{"formula": "tetragonal copper dialuminide", "sg": "I4/mcm", "case": "interstitial C", "xc": "r²SCAN", "remark": "not checked against measurements", "relative formation energy of C (most stable site = 0) under extreme Cu-rich conditions, at which a native defect forms at no energy cost [eV]": 0.00, "relative formation energy of C (most stable site = 0) under extreme Al-rich conditions, at which a native defect forms at no energy cost [eV]": 0.00, "relative formation energy of C (most stable site = 0) at chemical potentials midway between the two limits [eV]": 0.00}
{"formula": "polar o-Hf0.5Zr0.5O2 with 3.12% of the cations replaced by Pb and 1.56% of the O sites left vacant as compensation", "case": "stress-free, one Zr16Hf15PbO63 SQS, homogeneous ferroelectric reversal along the tetragonal-mediated path", "xc": "r²SCAN", "remark": "the same calculation in r2SCAN+rVV10 missed its lab check; real films switch at far lower fields", "homogeneous-switching coercive field from the path's steepest slope, forward [MV/cm]": 11.8, "backward intrinsic coercive field (maximum-slope estimate from the switching path) [MV/cm]": 7.6}
{"formula": "wz-Al0.75Sc0.25N with Ge and compensating vacancies on 6.25% and 2.08% of the cation lattice sites, respectively", "case": "fully relaxed, single Al32Sc12Ge3N48 SQS", "xc": "HSE", "remark": "not checked against measurements", "a-axis lattice constant [Å]": 3.226, "c [Å]": 5.014}
{"formula": "surface reaction CH3N(C)CH2CH2NCH_ads → CH3N(C)CH2CH2N_ads + CH_ads at the Al/Ni-terminated (110) surface of NiAl", "xc": "optB88-vdW//rev-vdW-DF2", "remark": "the same calculation in rev-vdW-DF2 missed its lab check", "activation energy (Ea) relative to the adsorbed reactant state [eV]": 0.97}
{"formula": "otherwise H-covered Ge(001)-2×1", "case": "reaction Cl* + H* → HCl(g) (recombinative desorption) with one atom from each of two neighbouring top atoms that aren't dimerised (GeH-Cl and GeH-H), 2.56 nm² cell", "xc": "transition-state theory on rev-vdW-DF2//r²SCAN+rVV10", "remark": "r2SCAN+rVV10 missed its lab check on barriers; a lower path may exist", "lg(k/s⁻¹) at 300 °C": -0.9, "lg(k/s⁻¹) at 400 °C": 1.2, "lg(k/s⁻¹) at 500 °C": 2.8}
{"formula": "chlorine at the coincidence-site-lattice interface between copper (111) and tantalum-terminated rock-salt TaN(111)", "case": "solute replacing the most open Cu atom, one per 0.72 nm², 13:9 surface-cell coincidence, 13.9° rotation, strain on TaN -2.3% and -2.3%", "xc": "r²SCAN", "remark": "not checked against measurements; an idealized interface, with no sites tried inside the TaN; the partner has distorted", "E_seg vs. substitutional solute in bulk Cu (E_seg < 0: segregation favored) [eV]": -0.02}
{"formula": "Si(110) slab with H atoms on the remaining surface sites", "case": "band of the Si-H stretch of SiH bonded to three Si (one mode per cell) at the reacting site before the step SiH2Cl2(g) → SiHCl2* + H* (at two bonded surface atoms (bare Ge and bare Ge)), supercell cross-section 1.3 nm²", "xc": "rev-vdW-DF2", "average bond length for the stretching mode [Å]": 1.509}
{"formula": "β-Si3N4", "sg": "P63/m", "case": "interstitial N, charge +2, spin 1/2, about Cs symmetry, nucleus: Si with 4 N at 1.67 to 1.94 Å, 2.68 Å from the atom with the most spin", "xc": "DD-PBE0 on HSE06 geometries", "spin density integrated over the atom's Voronoi cell [electrons]": 0.035}
{"formula": "bare Ru(0001) surface", "case": "ordered monolayer of the alkyne C14H26 (R-C≡CH → RCC* + ½ H2, R = dodecyl), 4.54 molecules per square nanometre, with 2 in the computational cell", "xc": "rev-vdW-DF2", "remark": "this kind of calculation missed its lab check; such tilts were far too large", "average tail tilt angle from the surface normal [deg]": 35.5}
{"formula": "bare monoclinic ZrO2(-111)", "case": "ordered monolayer of the thiol C12H10S (R-SH → RS* + H*, R = biphenyl-4-yl, H* on a surface anion), 2.25 molecules per nm², 1 per cell", "xc": "BEEF-vdW on rev-vdW-DF2 geometries", "remark": "this kind of calculation missed its lab check; such changes were mostly too negative", "work function shift ΔΦ on coating (vacuum-level step, excluding band bending) [eV]": -0.45}
{"formula": "MoHI3(a) → MoI3(a) + H(a) on the Mo(110) facet", "xc": "harmonic transition-state theory on RPBE//rev-vdW-DF2", "log10 k_fwd (s⁻¹) at 200 °C": 10.1, "log10 k_fwd (s⁻¹) at 300 °C": 10.7, "log10 k_fwd (s⁻¹) at 400 °C": 11.1}
{"formula": "4H-carborundum", "sg": "P6_3mc", "case": "substitutional Au impurity at the Si site, h configuration on the Si sublattice, M(q = -2) = 1 μ_B, M(q = -3) = 0 μ_B", "xc": "r²SCAN", "remark": "such values missed their lab check", "emission linewidth at 0 K for hole capture by the -3 charge state [eV]": 0.32}
{"formula": "gamma-molybdenum monocarbide", "xc": "r²SCAN+rVV10//rev-vdW-DF2", "remark": "not checked against measurements", "Gibbs free energy of formation at 200 °C (harmonic approximation) [eV atom⁻¹]": -0.196, "Gibbs free energy of formation at 300 °C (harmonic approximation) [eV atom⁻¹]": -0.194, "Gibbs free energy of formation at 400 °C (harmonic approximation) [eV atom⁻¹]": -0.191}
{"formula": "the reaction CHCHCHCHC* → CHCHCHCH* + C* on Si-terminated C54-TiSi2(111)", "xc": "harmonic transition-state theory on rev-vdW-DF2", "remark": "this method missed its lab check on barriers; the surface itself rearranges", "log10 k_fwd (s⁻¹) at 200 °C": 2.9, "log10 k_fwd (s⁻¹) at 300 °C": 4.5, "log10 k_fwd (s⁻¹) at 400 °C": 5.7, "log10 kb (s⁻¹ per site, unit coverages) at 300 °C": 5.6}
{"formula": "InGaZnO4 in a low-density amorphous state at 5.53 g/cm³", "case": "Zn atom (bonded to 5 O; 3.61 Å from the defect) at interstitial H (charge +1; as a hydroxyl; nearest metals Zn at 2.4 Å, In at 2.6 Å, In at 2.7 Å, Ga at 2.9 Å and In at 3.4 Å)", "xc": "r²SCAN", "remark": "such values missed their lab check; a learned potential made the glass; includes a lasting rearrangement of the glass", "⁶⁷Zn NQCC (C_Q) [MHz]": -5.9, "asymmetry parameter of the nuclear quadrupole interaction": 0.55}
{"formula": "tetragonal Os2LuSi2", "sg": "I4/mmm", "xc": "HSE", "remark": "not checked against measurements", "G/A (ballistic) across (001) [×10¹⁵ S/m²]": 0.668, "G/A (ballistic) across (100) [×10¹⁵ S/m²]": 0.541, "G/A (ballistic) across (110) [×10¹⁵ S/m²]": 0.502, "G/A (ballistic) across (101) [×10¹⁵ S/m²]": 0.570, "G/A (ballistic) across (111) [×10¹⁵ S/m²]": 0.514, "mean ballistic G/A, averaged over all planes [×10¹⁵ S/m²]": 0.583}
{"formula": "β-ZrF4(100) slab", "case": "ligand transfer F* + AlCl(CH3)2 → CH3* + AlFCl(CH3), which hands CH3 to a top Zr atom (originally bonded to 6 F; already with 2 CH3 in place of as many F), 1.54 nm^2 surface supercell", "xc": "r²SCAN+rVV10", "ΔZPE_ads (before reaction) [eV]": 0.06}
{"formula": "pair of neutral Ru and Hg atoms in vacuum", "case": "lowest-energy electronic solution found", "xc": "scalar-relativistic r²SCAN", "HOMO eigenvalue at an interatomic distance of 2.6 Å [eV]": -4.49}
{"formula": "AlCl2⁺ + OH⁻ channel in the electron-impact ion-pair dissociation of gas-phase AlCl2(OH)", "xc": "ωB97M-V//ωB97X-D3(BJ)", "remark": "not checked against measurements", "thermochemical threshold Eth(0 K) [eV]": 11.48}
{"formula": "cubic elemental rhodium", "sg": "Fm-3m", "case": "interstitial F, at 1 bar F2, assuming no compound formation", "xc": "PBEsol on rescaled r²SCAN geometries", "remark": "not checked against measurements", "log₁₀ ceq (dissolved F atoms per host atom, T = 100 °C)": -46.2, "log₁₀ ceq (dissolved F atoms per host atom, T = 400 °C)": -27.6, "log₁₀ ceq (dissolved F atoms per host atom, T = 800 °C)": -18.9}
{"formula": "hydrogenated amorphous silicon carbonitride (SiCN:H) with 39% H (modelled as Si36N22C28H54)", "case": "one CH4 molecule, at one cell's lowest site, centred 2.88 Å from the nearest atom of the undisturbed glass, closest contact H to H 2.37 Å, at rest", "xc": "r²SCAN+rVV10", "remark": "the glass is a bond-switching model", "highest harmonic frequency of the guest (host atoms fixed) [cm⁻¹]": 3120, "2nd largest harmonic wavenumber of the guest species with the host immobilized [cm⁻¹]": 3110, "3rd highest guest harmonic frequency in the frozen-host approximation [cm⁻¹]": 3100, "4th highest harmonic frequency from the guest-only partial Hessian [cm⁻¹]": 2980, "5th highest harmonic frequency from the guest-only partial Hessian [cm⁻¹]": 1550, "6th highest harmonic frequency from the guest-only partial Hessian [cm⁻¹]": 1540}
{"formula": "OH-terminated amorphous TiO2 (4.1 OH nm⁻²)", "case": "reaction C4H9S* + H2 → BuSH + H* at a full inhibitor layer of butanethiol (bound by BuSH + OH* → C4H9S* + H2O; 2.7 per nm²), simulation cell cross-section 1.46 nm²", "xc": "rev-vdW-DF2//r²SCAN+rVV10", "remark": "r2SCAN+rVV10 missed its lab check on layers' densities and losses; one patch of a glass that a learned potential made", "transition-state energy relative to the adsorbed state [eV]": 1.01, "transition-state level, with the zero of energy at the separated reactants [eV]": 0.89, "adsorbed-product state energy with respect to the isolated reactants [eV]": 0.76, "ΔE_rxn (separated reactants → separated products) [eV]": 1.71, "E_des of the gaseous product [eV]": 0.95}
{"formula": "pair of neutral Mg and Cl atoms in vacuum", "case": "lowest-energy state found, classical scattering from the repulsive branch, as a function of c.m. collision energy", "xc": "scalar-relativistic ωB97M-V", "remark": "not checked against measurements", "momentum-transport cross section for collisions at 100 eV [Å²]": 2.87, "momentum-transport cross section for collisions at 300 eV [Å²]": 1.49, "momentum-transport cross section for collisions at 1000 eV [Å²]": 0.686, "momentum-transport cross section for collisions at 3000 eV [Å²]": 0.275}
{"formula": "MeNH2 adsorbed on Ir(111), with a quarter layer of O in fcc hollows (2×2)", "case": "molecular adsorption, coverage 0.98 nm⁻²", "xc": "rev-vdW-DF2", "remark": "not checked against measurements", "energy of adsorption, negative when adsorption is favorable [eV]": -1.72}